Calculated properties

mTASK gives a two-dimensional crystal of MnSeTe (parallel bilayer, Se-on-Mn stacking) a density of electronic states g(E) within roughly 0.2 eV on either side of the Fermi level of 0.401 states/eV per atom, a spin polarisation in the vicinity of the Fermi level of 72.05 % and a maximum local spin moment of 3.984 Bohr magnetons.
HSE gives Y2Cr2In (Cmmm) a density of electronic states g(E) within roughly 0.4 eV on either side of the Fermi level of 0.596 states/eV per atom.
As measured, DyVO4 (I41/amd) has an ordered moment of 9 μB (for Dy, 1.85 K). PBEsol+SOC gives dysprosium vanadate (DyVO₄) (I4₁/amd) a maximum local spin moment of 4.773 Bohr magnetons and a largest orbital moment magnitude on any atom of 2.831 Bohr magnetons.
r2SCAN-L gives HfZrTi₂Te₈ (P2/m) (2/2 SL) a density of electronic states g(E) within roughly 0.4 eV on either side of the Fermi level of 0.427 states/eV per atom.
rMS-RPBEl predicts that CaIrPtGe₂ (P4/nmm) has a density of electronic states g(E) within roughly 0.4 eV on either side of the Fermi level of 0.362 states/eV per atom.
OFR2 predicts that K₂FeRuO₆ (R3̄m) (2/2 SL) has a density of electronic states g(E) within roughly 0.4 eV on either side of the Fermi level of 0.452 states/eV per atom, a spin polarisation in the vicinity of the Fermi level of -5.74 % and a maximum local spin moment of 3.050 Bohr magnetons.
rMGGAC predicts that AgHgGa₂O₄ (P6̄m2) has a density of electronic states g(E) within roughly 0.4 eV on either side of the Fermi level of 0.255 states/eV per atom.
BLYP gives Co₄ZrTiSi₄ (P4/mmm) (1/1 SL) a density of electronic states g(E) within roughly 0.4 eV on either side of the Fermi level of 0.617 states/eV per atom.
GGA-PBEsol gives beta-PdCu a density of electronic states g(E) within roughly 0.4 eV on either side of the Fermi level of 1.157 states/eV per atom.
LDA gives LaYMgAl (P4mm) a density of electronic states g(E) within roughly 0.4 eV on either side of the Fermi level of 0.830 states/eV per atom.
PET-OMAD-S (machine-learned potential) predicts that SrCaAg₂As₂ (P3̄m1) has an elastic constant C44 of 27.56 GPa, a VRH Poisson's ratio of 0.263, a polycrystalline longitudinal sound velocity of 4.010 km/s, a speed of sound (shear waves, polycrystal) of 2.273 km/s and a Debye temperature ΘD from the average sound velocity of 265.5 K.
SCAN+rVV10 gives MgSiAsP (I2₁2₁2₁) (1/1 SL) a formation energy per atom of -0.4 eV per atom.